The (Ti_Zr–O_i) defect complex in monoclinic zirconium dioxide (charge -2) was studied in r2SCAN meta-GGA, where its Q_O (Bader, single atom at r = 2.3 Å from the defect centre) equals -1.32 e, its Q_O (Bader, single atom at r = 2.9 Å from the defect centre) equals -1.29 e, its Q_O (Bader, single atom at r = 3.0 Å from the defect centre) equals -1.19 e, its Q_O (Bader, single atom at r = 3.2 Å from the defect centre) equals -1.36 e, its mean Bader charge on 2 O atoms at 3.4 Å from the defect centre equals -1.34 e and its Q_O (Bader, single atom at r = 3.6 Å from the defect centre) equals -1.33 e. Within r2SCAN meta-GGA, the (Nb_Hf–Sr_Hf) defect complex in monoclinic hafnia (charge -1) is found to have a Q_O (Bader, single atom at r = 1.3 Å from the defect centre) of -1.22 e, a Q_O (Bader, single atom at r = 1.4 Å from the defect centre) of -1.18 e, a Q_O (Bader, single atom at r = 2.4 Å from the defect centre) of -1.24 e, a Bader charge on a single O atom at 2.7 Å from the defect centre, the lower of 2 distinct values there of -1.35 e, a Bader charge of one O atom 2.7 Å from the defect center (higher value of the 2 types at that distance) of -1.28 e and a Q_O (Bader, single atom at r = 2.8 Å from the defect centre) of -1.33 e.